First-principles data

Within rev-vdW-DF2, Mo(CH2CHCH2)Cp(CO) adsorbed on Mo(110) (remark: some starts fell apart, so it may be short-lived) is found to have a C–O bond distance in the adsorbate of 1.35 Å.